freestanding (112)-oriented tetragonal HfO2 (P42/nmc) thin film with a thickness of 8 cation layers, indexed on a 3.6 × 3.6 × 5.2 Å cell, at +1.5% biaxial strain, bare by one-shot HSE06 on r²SCAN+rVV10 orbitals and geometries (remark: not checked against measurements) -> E_rel of the parent bulk at equal strain (ref. unstrained bulk m-phase, P21/c) 167.2 meV per cation
wz-AlN:Mg,W with 12.5% Mg and 4.17% W as percentages of all cation sites, stress-free, one quasi-random Al40Mg6W2N48 cell by r²SCAN+rVV10 -> mean Bader charge on Al atoms 2.50 e, mean Bader charge on Mg atoms 1.69 e, mean Bader charge on W atoms 2.51 e, mean Bader charge on N atoms -2.40 e
O at an interstitial site in amorphous In-Ga-Zn oxide (In:Ga:Zn = 5:1:3 at. ratio), at a site where it rests at charge 0 as a peroxide ion, with O bonded to Ga at 1.87 Å, In at 2.20 Å, and O bonded to Zn at 1.98 Å, Zn at 2.07 Å, Fermi level at the conduction band minimum, against ½O2 by DFT-HSE06 (remark: a learned potential made the glass; not checked against measurements, and a related check on crystals missed; a single hole may be bound too weakly; one site in one model) -> E_f (q = -1) 0.89 eV
alpha-quartz silicon(IV) oxide, C incorporated on the Si sublattice complexed with a Si vacancy defect, charge 0, atom: O with 2 O at 1.42 to 1.49 Å, part of the defect by HSE06 ΔSCF on r²SCAN geometries (remark: such values missed their lab check) -> ΔBE(O 1s) vs. defect-free bulk 2.90 eV
amorphous mixed oxide of indium, gallium and zinc in the atomic proportions 2:3:1, Ga atom (neighbours O at 1.85, 1.86 and 1.86 Å; H at 1.61 Å; nearest metal Ga at 3.08 Å; 1.61 Å from the defect) at an O vacancy holding one H (charge +1; as H on metal; the missing O was bonded to 1 In, 2 Ga and 1 Zn; nearest metals Ga at 2.0 Å, Ga at 2.2 Å, Zn at 2.2 Å, In at 2.6 Å and Ga at 2.9 Å) by DFT-r2SCAN (remark: such values missed their lab check; a learned potential made the glass; includes a lasting rearrangement of the glass) -> C_Q(⁷¹Ga) 22.4 MHz, EFG asymmetry parameter η 0.47
reaction 1/2 [RhCl(CO)2]2(g) + 1/6 (CH3)2NNH2(g) → Rh(s) + 1/3 HCN(g) + 2 CO(g) + HCl(g) by r²SCAN+rVV10//rev-vdW-DF2 (remark: this method missed its lab check, putting depositions too far uphill) -> ΔEel for the reaction 2.32 eV, Gibbs free energy of reaction at 200 °C and 1 bar partial pressure of each gas 0.29 eV, Gibbs free energy of reaction at 300 °C and 1 bar partial pressure of each gas -0.09 eV, Gibbs free energy of reaction at 400 °C and 1 bar partial pressure of each gas -0.46 eV
substitutional Mg on the Ru site at the Σ5(310)[001] symmetric tilt grain boundary of CsCl-type RuAl, 1.18 solute atoms per nm² by RPBE (remark: not checked against measurements) -> segregation energy at the most favourable site relative to the corresponding bulk RuAl site, negative if bound -1.07 eV
water-induced Ge–O bond scission in the SiGe-oxide model cluster Ge(OH)2F-OSiH3 in aqueous media, 3 further explicit waters, in pure water, associative path by ωB97M-V/SMD//B3LYP-D4 (remark: this method missed its lab check) -> electronic energy of the third intermediate (an adduct) with respect to the isolated reactants -40.6 kJ mol⁻¹, electronic energy of TS4 (Ge–O bond cleavage) relative to the separated reactants -30.7 kJ mol⁻¹, relative electronic energy of the product complex (separated reactants set to zero) -36.4 kJ mol⁻¹
5-layer stack of WSe2 in AbA BcB CaC AcA CaC stacking, sites lettered from the bottom, anions in capitals by optB86b-vdW (remark: not checked against measurements) -> valence band maximum with respect to the top-surface vacuum level -5.066 eV, conduction band edge with respect to the vacuum level above the slab -4.002 eV
amorphous InGaZnO4, O atom (bonded to 1 In, 1 Ga and 1 Zn; 3.24 Å from the defect) at an O vacancy (charge 0; the missing O was bonded to 2 Ga and 1 Zn; nearest metals In at 2.1 Å, Zn at 2.1 Å, Ga at 2.2 Å, Ga at 2.9 Å and In at 3.2 Å) by LAK on r²SCAN geometries (remark: such values missed their lab check; a learned potential made the glass; the sign means little, as η is near 1) -> ¹⁷O NMR quadrupolar coupling parameter C_Q 5.01 MHz
the reaction C2H2* → CHC* + H* on Al/Ni-terminated NiAl(110) by r²SCAN+rVV10//rev-vdW-DF2 (remark: the same calculation in rev-vdW-DF2 missed its lab check) -> Ea from the adsorbed reactant 1.49 eV, ETS − E(gas-phase reactant) -0.96 eV
one vanadium atom on an unsupported 1H-phase TaS2 monolayer with one sulfur vacancy on the upper side by rev-vdW-DF2 (remark: the same calculation in r2SCAN+rVV10 missed its lab check) -> saddle-point energy for permeation relative to the free atom -2.64 eV, energy change on moving one V atom from the bulk to the transition state for crossing the sheet 2.92 eV, transition-state energy for passing through the sheet, relative to an adatom on the pristine sheet 2.83 eV